Simulation summary

optB88-vdW//rev-vdW-DF2 gives the dissociation of TiCl4* into TiCl3* and Cl* on the Si-terminated C54 TiSi2(111) surface precovered with 17.6 Ti atoms/nm² (1.36 nm² cell) (remark: the same calculation in rev-vdW-DF2 missed its lab check on clean surfaces' barriers; the program warned about an electronic state) a transition-state energy referenced to the vapour-phase reactant of -5.76 eV and a change in transition-state energy from the clean surface, with both energies relative to the gas of -5.17 eV.

RPBE//rev-vdW-DF2 gives Si2Cl6* → 2 SiCl3* on the Si-terminated (112) surface of tetragonal MoSi2 (remark: the path may rise further; only an estimate, as no saddle converged) a transition-state energy referenced to the vapour-phase reactant of 1.37 eV.

r2SCAN+rVV10//rev-vdW-DF2 gives the dissociation of adsorbed HCOOH into adsorbed CHOH and O on F-precovered Ir(111) (11.6 F atoms per nm²) (1.03 nm² cell) (remark: the same calculation in rev-vdW-DF2 missed its lab check on clean surfaces' barriers; any barrier to entering the layer is left out) a transition-state energy referenced to the vapour-phase reactant of -0.16 eV.

RPBE//rev-vdW-DF2 predicts that the reaction Rh(acac)(cod)* → Rh(CH3C(O)CHC(CH2)O)(cod)* + H* on Rh(111) (acac: acetylacetonate, cod: 1,5-cyclooctadiene) has a transition-state energy referenced to the vapour-phase reactant of 1.06 eV.